Simulation summary

compound	space group	case	method	remark	result	measured
Cu₃Ga	Pmmn	non-spin-polarized	r2SCAN	-	volume 12 Å³ per atom	-
TlAgHg₂Te₄	I-42m	(001) surface plane	r2SCAN+rVV10	-	ionization potential 5.2 eV	-
CaCu5-type GdFe₅	P6/mmm	-	r2SCAN	-	shear modulus 63 GPa; Young's modulus 160 GPa	-
TcN	Pm-3m	(221) surface plane	r2SCAN	-	work function 4.7 eV	-
B₂O₂S	P2₁/m	-	r2SCAN+rVV10	-	volume 16 Å³ per atom	-
Ge₃MoO₆	P312	-	r2SCAN+U	-	net magnetic moment 0.0 μB per atom	-
WMo₂O₇	P2₁	-	r2SCAN+rVV10	-	formation energy -2.2 eV per atom	-
AlVO₄	F-43m	-	HSE06	-	density 1.90 g/cm³; energy above competing phases -51 meV/atom	-
Cr₂UO₆	P4₂/mnm	couplings: orders-hse06, transition: Curie, tesla: 5	classical Monte Carlo in a field (on HSE06's couplings and r2SCAN+U's moments)	-	peak entropy change in 5 T 14.4 J/(kg K); peak entropy change in 5 T per volume 102 mJ/(cm³ K)	-
SiO	C222₁	-	r2SCAN	-	density 2.40 g/cm³; energy above competing phases 67 meV/atom; cohesive energy 5.95 eV/atom	SiO (phase not stated): density = 2.13 g/cm³
LaP₂O₆F	P-1	-	r2SCAN+rVV10	-	calculated band gap 5.6 eV	-
Zn4P2S	P42/nmc	(103) surface	r2SCAN+rVV10	-	surface energy 0.7 J/m²	-
Nb2V4InSn	Pmmn	-	PBEsol+DMFT at 600 K with a fixed double counting, paramagnetic	-	paramagnet's gap by DMFT 0.0 eV; mass enhancement by DMFT 1.52; electronic heat capacity coefficient γ by DMFT, per formula unit 35.4 mJ/(mol K²); largest instantaneous local moment along one axis by DMFT 2.02 μB; paramagnet's largest lasting local moment along one axis by DMFT 0.53 μB	-
Sr₈CoBi₃N₃	P4/mmm	-	r2SCAN+rVV10, quasi-harmonic to first order	-	mean linear thermal expansion at 300 K by r2SCAN 13.3 10⁻⁶/K; mean linear thermal expansion from 300 to 1000 K by r2SCAN 13.8 10⁻⁶/K; mean Grüneisen parameter at 300 K by r2SCAN 1.29; thermal pressure coefficient at 300 K by r2SCAN 1.88 MPa/K	-
W₂MoSi₃	P4/nmm	(110) surface plane	r2SCAN	-	surface energy 2.4 J/m²	-
Fe₂OCl₄	Cmc2₁	-	r2SCAN+U+rVV10	-	volume 22 Å³ per atom	-
PrCd₃O₅	P-6m2	-	r2SCAN	-	formation energy -1.6 eV per atom	-
CaC₂	P2	(10-1) surface plane	r2SCAN	-	ionization potential 2.3 eV	-
HgGeBi2	I-42d	-	r2SCAN+rVV10	-	density 8.34 g/cm³; cohesive energy 2.25 eV/atom; states at Fermi level 0.15 per eV per atom	-
MnNi₂	I4₁/amd	-	r2SCAN	the magnetic order is undecided	largest atomic moment 3.56 μB; magnetisation 1.65 T; size of the spin polarisation at Fermi level 35 %; lead of parallel spins over the best other order 2 meV per magnetic atom	-
CrAgIn8	P4mm	-	r2SCAN	-	formation energy 0.0 eV per atom	-
ZrFeBi	F-43m	-	r2SCAN	-	shear modulus 57 GPa; Young's modulus 142 GPa	-
WB₆	Pmm2	-	r2SCAN	-	net magnetic moment 0.0 μB per atom	-
YFeAsO₆	P312	-	r2SCAN+U+rVV10	-	net magnetic moment 0.0 μB per atom	-